First-principles data

Formula, Case, Method, Remark, Result
"NH₂/H-terminated Si(100)-(2×1) (one of each per dimer, all NH₂ on the same side of the dimer row)", "reaction Si-H* + MoCl5 → Si-Cl* + MoHCl4 at a full inhibitor layer of butanethiol (bound by BuSH + NH2* → C4H9S* + NH3; 3.4 per nm²), 1.18 nm² supercell, gas pressure 10 Pa", transition-state theory on optB88-vdW//r²SCAN+rVV10, not checked against measurements; with estimated vibrations, Arrhenius activation energy of desorption of the gaseous product (400 °C) 1.10 eV; log10 of the rate constant of desorption of the gaseous product in s⁻¹ (400 °C) 11.2
(0001)-oriented Ru with a (2×2) superstructure of hcp-bound O (one O per four surface Ru atoms), "reaction Hf(MeCp)2Me(OMe) → Hf(MeCp)2Me* + OMe* (Hf(MeCp)2Me(OMe) = methoxo(methyl)bis(methylcyclopentadienyl)hafnium), 1.01 nm² supercell, gas pressure 10 Pa", transition-state theory on r²SCAN+rVV10, "this method missed its lab check on sticking probabilities; a lower path may exist; crowded by its periodic images; the product can fall back, so it assumes a further step that takes 1 s; with estimated vibrations", "log10 of the net rate per site in s⁻¹, ignoring competing reactions (150 °C) 4.0; log10 of the net rate per site in s⁻¹, ignoring competing reactions (250 °C) 3.8; log10 of the net rate per site in s⁻¹, ignoring competing reactions (350 °C) 1.6; log10 of the net rate per site in s⁻¹, ignoring competing reactions (450 °C) -0.8"
"amorphous Si₃N₄ film surface with NH₂ and NH site densities of 4.3 and 4.3 nm⁻², respectively", "reaction N-H* + Ru(EtCp)(dmpd) → N-Ru(dmpd)* + EtCpH (Ru(EtCp)(dmpd) = (2,4-dimethylpentadienyl)(ethylcyclopentadienyl)ruthenium) at a full inhibitor layer of acetic acid (bound by AcOH + NH2* → C2H3O2* + NH3; 4.3 per nm²), less one molecule per cell,, 1.16 nm² supercell, gas pressure 10 Pa", transition-state theory on r²SCAN+rVV10, not checked against measurements; a spectator ligand has slipped on or left its metal; its edge-sharing tetrahedra may be unusually reactive; one patch of a glass that a learned potential made; the slab has a lower form; with estimated vibrations, log10 of the reverse rate constant in s⁻¹ (250 °C) 9.3
"TiN(111), with a full layer of O in the places of the next N, and H on one O in three, carrying the product of O-H* + CoCp2 → O-Co(C5H5)* + CpH", "reaction Co(C5H5)* + H2 → CoH* + CpH, 0.93 nm² of surface per supercell", r²SCAN+rVV10, not checked against measurements; the precursor's own reaction is doubtful; the reference surface isn't in its lowest form, desorption energy of the gaseous product 1.28 eV
pristine Cu(111), "(tert-butylimido)tris(dimethylamido)tantalum adsorbed on a full inhibitor layer of aniline (bound by aniline → C6H6N* + ½ H2; 5.4 per nm²), less one molecule per cell,, 1.48 nm² of surface per supercell", optB88-vdW//r²SCAN+rVV10, not checked against measurements, molecular adsorption energy (negative if bound) -0.92 eV
amorphous HfO₂ surface with an OH density of 6.7 nm⁻², "reaction O-[C3H9Si]* + ZrCl4 → O-ZrCl3* + [C3H9Si]Cl at a full inhibitor layer of (dimethylamino)trimethylsilane (bound by SiMe3(NMe2) + H* → SiC3H9* + C2H7N; 2.5 per nm²), 1.19 nm² of surface per supercell", r²SCAN+rVV10, not checked against measurements; one patch of a glass that a learned potential made, transition-state energy (relative to the separated reactants) -0.01 eV; activation barrier (from the adsorbed state) 1.21 eV; reaction energy (from the separated reactants to the adsorbed products) -1.34 eV; reaction energy (from the separated reactants to the separated products) -0.98 eV
amorphous SiO₂ surface with an OH density of 4.1 nm⁻², "tricarbonyl(trimethylenemethane)ruthenium adsorbed on a full inhibitor layer of phenylphosphonic acid (bound by PhPO3H2 + OH* → PC6H6O3* + H2O; 3.4 per nm²), less one molecule per cell,, 1.45 nm² of surface per supercell", r²SCAN+rVV10, not checked against measurements; one patch of a glass that a learned potential made; the slab has a lower form, molecular adsorption energy (negative if bound) -0.81 eV
"disordered RuO₂ layer on Ru(0001), with 3.8 OH per nm² (a model of ruthenium's native oxide)", "reaction C5H7O2* + H* → Hacac at a full inhibitor layer of acetylacetone (enol) (bound by Hacac + OH* → C5H7O2* + H2O; 2.5 per nm²), 1.57 nm² of surface per supercell", transition-state theory on rev-vdW-DF2//r²SCAN+rVV10, r2SCAN+rVV10 missed its lab check on layers' densities and losses; its electronic state is in doubt; one patch of a glass that a learned potential made; other bonds change too, Arrhenius activation energy of desorption of the gaseous product (250 °C) 0.74 eV; log10 of the rate constant of desorption of the gaseous product in s⁻¹ (250 °C) 12.5
pristine W(110), "reaction HfI4 → HfI3* + I* at a full inhibitor layer of butanethiol (bound by BuSH → C4H9S* + ½ H2; 6.1 per nm²), less one molecule per cell,, 1.48 nm² supercell, gas pressure 10 Pa", transition-state theory on optB88-vdW//r²SCAN+rVV10, "not checked against measurements; from a constrained structure, not a true saddle; the inhibitors move aside, over an unknown barrier; the product can fall back, so it assumes a further step that takes 1 s; the reference layer relaxed to a lower form; the top may be a constrained point on the way into the layer; with estimated vibrations", "log10 of the net rate per site in s⁻¹, ignoring competing reactions (150 °C) -23.0; log10 of the net rate per site in s⁻¹, ignoring competing reactions (250 °C) -21.3; log10 of the net rate per site in s⁻¹, ignoring competing reactions (350 °C) -20.2"
"amorphous MoO₃ with an OH density of 4.1 nm⁻², as a model of native Mo oxide", "bis(ethylcyclopentadienyl)ruthenium adsorbed on a full inhibitor layer of butylphosphonic acid (bound by BuPO3H2 + OH* → PC4H10O3* + H2O; 3.4 per nm²), 1.46 nm² of surface per supercell", rev-vdW-DF2//r²SCAN+rVV10, not checked against measurements; one patch of a glass that a learned potential made, molecular adsorption energy (negative if bound) -0.72 eV
amorphous Al2O3 with 7.2 OH per nm², "reaction O-H* + Ru(C6H6)(chd) → O-Ru(C6H6)(chd·H)* (Ru(C6H6)(chd) = (benzene)(1,3-cyclohexadiene)ruthenium), 1.11 nm² cell, gas at 10 Pa", transition-state theory on r²SCAN+rVV10, this method missed its lab check on sticking probabilities; a lower path may exist; one patch of a glass that a learned potential made; other bonds change too; the slab has a lower form, log10 of the reverse rate constant in s⁻¹ (250 °C) 3.6
pristine Mo(110), "MoCl5 adsorbed on a full inhibitor layer of pinacolborane (bound by HBpin → BC6H12O2* + ½ H2; 2.6 per nm²), 1.54 nm² of surface per supercell", transition-state theory on r²SCAN+rVV10, "not checked against measurements; each molecule is taken to wait as the bound ion; the adsorbed precursor is ionized, so this holds only at about one per cell; with estimated vibrations", log10 of the rate constant of molecular desorption in s⁻¹ (250 °C) -3.9; log10 of the rate constant of molecular desorption in s⁻¹ (400 °C) 0.7; log10 of the rate constant of molecular desorption in s⁻¹ (550 °C) 3.7
hexagonal La₂O₃(0001) surface with a hydroxyl density of 10.0 OH/nm², "tricarbonyl(trimethylenemethane)ruthenium adsorbed on a full inhibitor layer of butanethiol (bound by BuSH + OH* → C4H9S* + H2O; 5.8 per nm²), 1.20 nm² of surface per supercell", r²SCAN+rVV10, "not checked against measurements; the slab has a lower form; the surface has many forms, and lower ones may exist", molecular adsorption energy (negative if bound) -0.37 eV
"wz-CoO(0001) with 5.7 bridging OH nm⁻², as a model of the native oxide on cobalt", "reaction MoO2Cl2 → MoO2Cl* + Cl* at a full inhibitor layer of acetylacetone (enol) (bound by Hacac + OH* → C5H7O2* + H2O; 2.8 per nm²), 1.40 nm² of surface per supercell", r²SCAN+rVV10, "not checked against measurements; a lower path may exist; from a constrained structure, not a true saddle; its electronic state is in doubt; the top may be a constrained point on the way into the layer", "transition-state energy (relative to the separated reactants) -0.76 eV; shift of the transition-state energy by the inhibitor (inhibited less uninhibited surface, each at its best site) 1.72 eV"
"hydroxylated m-ZrO₂(1̄11), bridging OH coverage 4.5 nm⁻²", "reaction [C2H5O]* + Ru(tmm)(CO)3 → [C2H5O]Ru(tmm)(CO)2* + CO (Ru(tmm)(CO)3 = tricarbonyl(trimethylenemethane)ruthenium) at a full inhibitor layer of ethanol (bound by EtOH + OH* → C2H5O* + H2O; 4.5 per nm²), less one molecule per cell,, 1.33 nm² of surface per supercell", ωB97M-V//r²SCAN+rVV10, not checked against measurements, reaction energy (from the separated reactants to the adsorbed products) 0.47 eV; reaction energy (from the separated reactants to the separated products) 0.53 eV
θ-TaN(0001) (full NH layer at the lattice positions of the next N), "bis(ethylcyclopentadienyl)ruthenium adsorbed, 0.89 nm² of surface per supercell", transition-state theory on optB88-vdW//r²SCAN+rVV10, not checked against measurements; a structure isn't fully relaxed; crowded by its periodic images; its electronic state is in doubt, Arrhenius activation energy of molecular desorption (250 °C) 1.09 eV; log10 of the rate constant of molecular desorption in s⁻¹ (150 °C) 4.5; log10 of the rate constant of molecular desorption in s⁻¹ (250 °C) 7.0; log10 of the rate constant of molecular desorption in s⁻¹ (350 °C) 8.7; log10 of the rate constant of molecular desorption in s⁻¹ (450 °C) 9.9
"Ge(100)-(2×1), with one H on each dimer atom", "reaction Ge-H* + Ru(EtCp)2 → Ge-Ru(EtCp)* + EtCpH (Ru(EtCp)2 = bis(ethylcyclopentadienyl)ruthenium), 1.28 nm² cell, gas at 10 Pa", transition-state theory on optB88-vdW//r²SCAN+rVV10, r2SCAN+rVV10 missed its lab check on sticking probabilities; a lower path may exist; with estimated vibrations, log10 of the rate constant of the reaction from the adsorbed state in s⁻¹ (250 °C) -0.7